DFT results

r2SCAN gives YCuAl2 (space group Cm) an average volume per atom of 17.9 Å³/atom.